Within HSE, a ruthenium substitutional on zinc (Ru_Zn) in rock-salt zinc oxide (substituted fraction x = 1/27) is found to have a substitution energy of 2.47 eV.

hexagonal niobium diselenide (space group P-6m2) was studied in OFR2, where its density of states within about 0.4 eV of the Fermi level equals 0.759 states/eV per atom.

Within r²SCAN+SOC, a (110)-oriented tetragonal AgSn4Se5 surface (space group I4/m) (slab thickness = 19.6 Å) (remark: doubtful: it includes the strain energy of another functional's geometry) is found to have a surface energy of 0.25 J/m2.

The neutral scandium self-interstitial (Sc_i) in cubic Sc4Sn3 (space group I-43d) (supercell of 28 atoms) was studied in LDA, where its density of states within about 0.4 eV of the Fermi level equals 0.797 states/eV per atom.

Within GGA-PBEsol, orthorhombic Ag2HgSiSe2Te2 (space group Aem2) is found to have a median energy of the optical transitions of 2.892 eV.

Within LDA, a neutral interstitial hydrogen atom (H_i) in hexagonal beryllium oxide (space group P6_3/m) (supercell of 36 atoms) is found to have a computed gap between filled and empty levels of 2.231 eV.

C substituting for N (site 7 of 8) in YSc4In3N8 (space group Cm) (1 in 16) was studied in r²SCAN, where its lattice constant a equals 10.33 Å, its lattice constant b equals 4.635 Å, its lattice constant c equals 9.216 Å, its mean distance from the doped site to its 6 nearest neighbours equals 2.310 Å and its change in volume per atom equals 0.752 %.

InSeO3F (space group P21/m) was studied in HSE, where its computed band gap equals 4.41 eV.

A two-dimensional crystal of rhombohedral sodium hexachlorozirconate (space group R-3) (3-layer-thick film) was studied in MS-PBEl, where its ionization potential equals 8.20 eV.

Within r²SCAN, a (001)-oriented surface of ferberite (iron tungstate) (slab thickness = 7.4 Å) is found to have an electron affinity of 5.28 eV.

Within GGA-PBEsol, CsSmS2 (space group R-3m) is found to have a volume of 29.4 Å³/atom.

hexagonal Zn3S2Se (space group P6_3mc) was studied in HSE, where its computed widest gap near the Fermi level equals 2.772 eV and its computed gap between filled and empty levels equals 2.772 eV.